Relaxed structures from a DFT study of the aqueous cleavage of the Ga-N bond of GaCl2(H2O)-NHGa(OH)2(H2O) (a cluster model of GaN) by HF; 3 further explicit waters

They can include metastable forms and fragments. Learned potentials proposed many of the starting structures.

The reactants' complex (2 Cl, 1 F, 2 Ga, 14 H, 1 N and 7 O atoms, singlet), relaxed in B3LYP-D4 in a continuum of water:
27
pbc="F F F"
O -2.604 -0.465 2.537
Ga -1.385 -0.543 1.173
O -1.349 -2.056 0.126
O -1.658 0.992 0.02
N 0.382 -0.168 1.943
Ga 2.019 -0.769 1.065
O 1.946 -0.387 -0.791
Cl 2.246 -2.943 1.293
Cl 3.741 0.363 1.843
F 1.458 1.884 -1.462
O 0.168 2.748 0.63
O 0.115 -1.77 -2.035
O -0.808 0.827 -2.427
H -3.502 -0.671 2.238
H -2.227 -2.45 0.014
H -1.068 1.764 0.307
H -1.412 0.858 -0.961
H 0.447 0.855 2.032
H 1.297 -0.964 -1.309
H 1.761 0.62 -1.07
H -0.539 -0.112 -2.524
H -0.025 3.695 0.563
H 0.723 2.523 -0.167
H -0.48 -1.99 -1.257
H 0.326 -2.603 -2.482
H 0.394 -0.53 2.904
H 0.036 1.292 -2.204

The products' complex (2 Cl, 1 F, 2 Ga, 14 H, 1 N and 7 O atoms, singlet), relaxed in B3LYP-D4 in a continuum of water:
27
pbc="F F F"
O 0.975 -0.28 -0.675
Ga 0.703 0.185 1.153
O 1.231 1.94 1.225
O 1.493 -1.061 2.249
N -1.235 -0.043 1.488
Ga -2.071 1.223 -2.091
O -0.235 1.317 -2.217
Cl -3.111 2.687 -3.38
Cl -2.721 -0.851 -2.474
F -2.561 1.623 -0.36
O 0.398 -3.435 1.538
O 0.695 3.519 -0.897
O 0.444 -2.795 -1.094
H 0.776 -1.25 -0.896
H 1.106 2.337 2.1
H 2.461 -1.036 2.207
H 0.948 -4.18 1.822
H -1.483 0.188 2.455
H 0.472 0.337 -1.346
H 0.861 -2.621 1.869
H -1.793 0.565 0.862
H 0.1 2.177 -1.855
H -1.528 -1.012 1.324
H 0.925 2.99 -0.088
H 1.538 3.876 -1.216
H 1.166 -3.26 -1.543
H 0.446 -3.139 -0.161

An intermediate (2 Cl, 1 F, 2 Ga, 14 H, 1 N and 7 O atoms, singlet), relaxed in B3LYP-D4 in a continuum of water:
27
pbc="F F F"
O -1.247 -0.238 -0.49
Ga -0.105 -0.552 1.018
O 0.393 -2.307 0.838
O -0.985 0.008 2.536
N 1.411 0.698 0.861
Ga 2.313 1.002 -0.842
O -1.699 2.313 -0.606
Cl 1.333 2.619 -1.991
Cl 4.453 1.415 -0.527
F 2.202 -0.516 -1.856
O -1.628 2.607 2.092
O -0.277 -1.342 -2.605
O -0.253 -3.764 -1.328
H -0.873 2.662 -0.983
H 0.649 -2.723 1.674
H -1.4 1.67 2.332
H -1.755 -0.54 2.749
H 2.121 0.391 1.537
H -1.649 2.519 0.365
H -1.461 0.748 -0.615
H -0.904 -0.629 -1.371
H -0.9 3.144 2.44
H -1.133 -4.151 -1.205
H -0.3 -2.276 -2.277
H 0.656 -1.067 -2.482
H -0.049 -3.301 -0.473
H 1.087 1.609 1.21

The reactants' complex (2 Cl, 1 F, 2 Ga, 14 H, 1 N and 7 O atoms, singlet), relaxed in B3LYP-D4 in a continuum of water:
27
pbc="F F F"
O -0.447 2.228 -0.287
Ga 0.63 0.605 0.508
O 2.186 1.406 -0.217
O 0.053 0.954 2.221
N -0.389 -0.62 -0.656
Ga -2.176 -1.139 -0.028
O -2.045 -1.976 1.615
Cl -3.049 -2.581 -1.462
Cl -3.426 0.705 0.093
F 2.376 1.739 -2.543
O -0.201 2.303 -2.913
O 1.788 -0.982 1.19
O 0.377 -3.124 1.657
H 2.292 1.577 -1.461
H 0.532 -3.544 2.517
H 2.993 0.956 0.078
H -0.497 1.75 2.258
H -0.482 -0.184 -1.581
H -2.006 -1.331 2.339
H -0.405 2.284 -1.292
H -1.395 2.179 -0.071
H 2.32 -0.758 1.971
H 0.758 2.068 -2.935
H -0.658 1.55 -3.32
H 1.276 -1.825 1.427
H -0.551 -2.758 1.697
H 0.147 -1.481 -0.807

The reactants' complex (2 Cl, 1 F, 2 Ga, 14 H, 1 N and 7 O atoms, singlet), relaxed in B3LYP-D4 in a continuum of water:
27
pbc="F F F"
O -3.173 0.328 0.946
Ga -1.409 0.175 0.458
O -1.978 -1.038 -1.11
O -0.747 1.486 -0.815
N -0.217 -1.252 1.095
Ga 1.531 -1.592 0.248
O 1.87 -0.61 -1.264
Cl 1.564 -3.729 -0.351
Cl 3.067 -1.227 1.837
F 1.6 2.021 -0.773
O 1.831 1.878 1.808
O -0.72 1.4 1.968
O -0.141 -1.055 -2.946
H -3.28 0.867 1.743
H -2.83 -0.786 -1.502
H 0.288 1.749 -0.791
H -0.96 1.274 -1.739
H -0.057 -1.105 2.097
H 1.86 0.361 -1.089
H 2.315 1.054 1.994
H 0.01 -1.909 -3.377
H -1.307 -1.092 -1.871
H 1.855 1.967 0.815
H -1.162 2.264 1.999
H 0.279 1.592 1.955
H -0.752 -2.125 1.031
H 0.663 -0.897 -2.368
